| crystal | symmetry | method | E_f [eV/atom] |
|---|---|---|---|
| CaPt2 | P63/mmc | r2SCAN meta-GGA | -0.96 |
| F₂O₆P₂Zr | No. 164 | rVV10 | -2.81 |